First-principles data

Within PBE+D3(BJ), AuBiCl4 (C2/m) is found to have a mean distance from the Bi site to its 6 nearest neighbours of 2.742 Å.